DFT results

* (010) Mg2La3Au3Sn surface (Amm2, #38), 13.1 Å thick layer: r2SCAN+SOC work function 3.0 eV
* (110) HfCrFeAl surface (F-43m, #216), 6.5 Å thick layer: PBEsol net moment 1.0 μB per atom
* BaFeRhP2 (I-4m2, #119), Vac_Ba^0 center, 25-atom simulation cell: PBEsol+DMFT largest lasting moment of a d shell in the paramagnet 0.166 μB, largest instantaneous moment of a d shell 1.754 μB
* (001) MgMnF4 surface (C2/c, #15), 5.5 Å thick layer: HISS ionization potential 8.1 eV
* (110) BaSr2CrF8 surface (P-1, #2), 3.5 Å thick layer: PBEsol+DMFT largest lasting moment of a d shell in the paramagnet 3.928 μB, largest instantaneous moment of a d shell 3.956 μB
* In3Te4 (R-3m), Sb substituting for In (site 1 of 2), 1 in 12: optPBE-vdW density of states within about 0.4 eV of the Fermi level 0.323 states/eV per atom
* Sr5Ca3Ni4 (P1, #1): r²SCAN volume 34 Å³ per atom
* Y3AuZn2Al3 (P-62m, #189): r²SCAN density of states within about 0.4 eV of the Fermi level 0.452 states/eV per atom
* HfZr2Rh3, (001) thin film, around 15 Å in thickness, indices relative to the ordered structure's axes, outermost Rh exchanged for Co: r²SCAN work function 3.8 eV
* BiSbOS2 (Cmc21, #36): PBEsol median energy of the optical transitions 3.351 eV, energy of mixing from Bi2OS2 and Sb2OS2 in the Cmc21 structure 7.163 meV/atom, hole mass (harmonic mean over directions) 0.452 m_e
* (001) TaNb2O6 surface (P42/mnm, #136), 4.4 Å thick layer: PET-OMat-S (machine-learned potential) surface energy 1.3 J/m²
* Y2Fe3Al (P63/mmc, #194), H_i^0 center, 36-atom cell, μi = μi(pure element): HSE06 (remark: doubtful: it includes the strain energy of another functional's geometry) defect formation energy -0.5 eV